## bare Ru(0001), Si atom (in C6H14NSi; bonded to N, and to 3 Ru of the surface) of reacted SiH3(NiPr2) (split into C6H14NSi (on Ru) and 3 × H (on Ru)), coverage 0.99 per nm²
PBEsol ΔSCF on r2SCAN+rVV10 geometries results
remark: not checked against measurements; other products may be lower
Si 2p3/2 core-level shift (CLS) referenced to Si coordinated by 3 H and N in gas-phase SiH$_3$(NiPr$_2$), aligned to the vacuum level by adding the adsorbate-free surface's work function: -1.93 eV

## adsorbate-free Rh (111) facet, Si atom (in Cl2Si; bonded to 2 Cl, and to 3 Rh of the surface; one of 2 alike) of reacted Si2Cl6 (split into 2 × Cl2Si (on Rh) and 2 × Cl (on Rh)), surface coverage 1.01 nm⁻²
RPBE ΔSCF on r2SCAN+rVV10 geometries results
remark: not checked against measurements; other products may be lower
chemical shift of the silicon 2p3/2 binding energy relative to Si with 3 Cl and one Si as neighbours in Si$_2$Cl$_6$ vapour after adding the work function of the surface without adsorbate: -3.47 eV

## a-InGaZnO$_4$ (6.9 OH/nm²), Si atom (in H8NSi3; bonded to 2 H and N, and to O of the surface) of reacted trisilylamine (split into H8NSi3 (on O) and H (on Ga)), surface coverage 0.86 nm⁻²
r2SCAN ΔSCF on r2SCAN+rVV10 geometries results
remark: not checked against measurements; one small patch, and a learned potential made the glass; the surface is metastable, as it has a lower form; other products may be lower
chemical shift of the silicon 2p3/2 binding energy relative to silicon bound to 3 H and N in SiH$_3$(NSi$_2$H$_6$) vapour: -0.94 eV
initial-state part of the Si 2p3/2 shift (relative to Si bonded to 3 H and N in gaseous SiH3(NSi2H6)): 0.14 eV
final-state (screening) part of the Si 2p3/2 shift (relative to Si bonded to 3 H and N in gaseous SiH3(NSi2H6)): -1.08 eV

## bare NiSi(010), in the setting Pnma, whose b is the shortest axis, Si atom (bonded to 4 Br) of intact adsorbed SiBr4, coverage 0.89 per nm²
r2SCAN ΔSCF on r2SCAN+rVV10 geometries results
remark: not checked against measurements; the thin slab distorts; the surface is metastable, as it has a lower form; at best metastable, as a reacted form is lower
silicon 2p3/2 core-electron binding energy shift (ΔCEBE) from Si bonded to 4 Br in gaseous SiBr$_4$, after addition of the work function of the surface without adsorbate: -2.18 eV
initial-state component of the Si 2p3/2 XPS chemical shift with respect to Si coordinated by 4 Br in gaseous SiBr$_4$, after addition of the adsorbate-free substrate's work function: 0.63 eV
screening contribution to the Si 2p3/2 binding energy shift with respect to Si bound to 4 Br in gaseous SiBr$_4$, with the work function of the adsorbate-free surface added: -2.81 eV

## dried amorphous SiO2, with strained, exposed Si and 1.4 free OH per nm², Si atom (in Cl5Si2; bonded to 2 Cl and Si, and to O of the surface) of reacted Si2Cl6 (split into Cl5Si2 (on O) and Cl (on Si)), coverage 0.69 per nm²
r2SCAN ΔSCF on r2SCAN+rVV10 geometries results
remark: not checked against measurements; one small patch, and a learned potential made the glass; the surface is metastable, as it has a lower form; other products may be lower
Si 2p3/2 XPS chemical shift referenced to the Si atom bonded to Si and 3 Cl in the free Si$_2$Cl$_6$ molecule: -0.63 eV
ΔBE_initial-state(Si 2p3/2) vs. Si bonded to 3 Cl and Si in Si$_2$Cl$_6$(g): -0.09 eV
ΔBE_final-state(Si 2p3/2) vs. Si bonded to 3 Cl and Si in Si$_2$Cl$_6$(g): -0.54 eV

## adsorbate-free Cu (111) facet, Si atom (in ClH2Si; bonded to 2 H and Cl, and to 3 Cu of the surface) of the adsorbed product of the step SiH2Cl2 → SiH2Cl* + Cl*, surface coverage 1.14 nm⁻²
PBEsol ΔSCF on r2SCAN+rVV10 geometries results
remark: not checked against measurements; the product may have lower forms
Si 2p3/2 XPS chemical shift vs. Si bonded to 2 H and 2 Cl in SiH$_2$Cl$_2$ vapor with the adsorbate-free surface's work function added: -3.53 eV

## clean Si(100)-p(2×2) with buckled dimers, Si atom (bonded to O and 3 C) of intact adsorbed SiMe3(OMe), surface coverage 0.85 nm⁻²
r2SCAN ΔSCF on r2SCAN+rVV10 geometries results
remark: not checked against measurements; at best metastable, as a reacted form is lower
core-level Si 2p3/2 binding-energy shift (relative to Si bonded to O and 3 C in gaseous SiMe3(OMe)): 0.77 eV
initial-state part of the Si 2p3/2 shift (relative to Si bonded to O and 3 C in gaseous SiMe3(OMe)): 2.24 eV
final-state (screening) part of the Si 2p3/2 shift (relative to Si bonded to O and 3 C in gaseous SiMe3(OMe)): -1.47 eV

## (0001) surface of β-Si$_3$N$_4$ with NH$_2$ and NH coverages of 6.0 and 6.0 nm⁻², Si atom (in SiH2; bonded to 2 H, and to N of the surface) of the adsorbed product of the step N-SiH3* + H → N-SiH2* + H2 (earlier: SiH3(NiPr2) binds at N-H and loses NiPr2 as HNiPr2), surface coverage 0.67 nm⁻²
r2SCAN ΔSCF on r2SCAN+rVV10 geometries results
remark: not checked against measurements; the product may have lower forms; less sure, as electrons probably drifted into a level that the hole pulls down
chemical shift of the silicon 2p3/2 binding energy relative to silicon bound to 3 H and N in SiH$_3$(NiPr$_2$) vapour: -1.68 eV
final-state (screening) part of the Si 2p3/2 shift (relative to Si bonded to 3 H and N in gaseous SiH3(NiPr2)): -1.41 eV

## adsorbate-free Ir (111) facet, Si atom (in SiH; bonded to H, and to 3 Ir of the surface) of reacted SiH2 (split into SiH (on Ir) and H (on Ir)), surface coverage 0.98 nm⁻²
PBEsol ΔSCF on r2SCAN+rVV10 geometries results
remark: not checked against measurements; other products may be lower
silicon 2p3/2 core-electron binding energy shift (ΔCEBE) from Si bonded to 2 H in gaseous SiH$_2$, after addition of the work function of the surface without adsorbate: -3.17 eV

## a-Al$_2$O$_3$ (7.2 OH/nm²), Si atom (bonded to 3 H and Cl, and to O of the surface) of intact adsorbed SiH3Cl, surface coverage 0.90 nm⁻²
PBEsol ΔSCF on r2SCAN+rVV10 geometries results
remark: not checked against measurements; one small patch, and a learned potential made the glass; the surface is metastable, as it has a lower form; a bond of the surface opens
chemical shift of the silicon 2p3/2 binding energy relative to silicon bound to 3 H and Cl in SiH$_3$Cl vapour: -1.63 eV

## adsorbate-free Mo (110) facet, Si atom (in C3H9Si; bonded to 3 C, and to 3 Mo of the surface) of the adsorbed product of the step SiHMe3 → SiMe3* + H*, surface coverage 0.89 nm⁻²
r2SCAN ΔSCF on r2SCAN+rVV10 geometries results
remark: not checked against measurements; the product may have lower forms
core-level Si 2p3/2 binding-energy shift (relative to Si bonded to H and 3 C in gaseous SiHMe3, after adding the adsorbate-free surface's work function): -1.54 eV
initial-state part of the Si 2p3/2 shift (relative to Si bonded to H and 3 C in gaseous SiHMe3, after adding the adsorbate-free surface's work function): 1.36 eV
final-state (screening) part of the Si 2p3/2 shift (relative to Si bonded to H and 3 C in gaseous SiHMe3, after adding the adsorbate-free surface's work function): -2.90 eV

## bare monoclinic HfO2(-111), Si atom (bonded to N and 3 C) of intact adsorbed SiMe3(NMe2), coverage 0.76 per nm²
PBEsol ΔSCF on r2SCAN+rVV10 geometries results
remark: not checked against measurements
Si 2p3/2 XPS chemical shift vs. Si bonded to N and 3 C in gas-phase DMATMS: 0.34 eV